Simulation summary

| Formula | Space group | Case | Functional | Remark | Net magnetic moment [μB/atom] |
|---|---|---|---|---|---|
| Ba$_{2}$FeNbO$_{6}$ | P4/mmm, #123 | uniaxial [001] strain of +3.6%, laterally clamped | r2SCAN meta-GGA | not the ground state | 0.47 |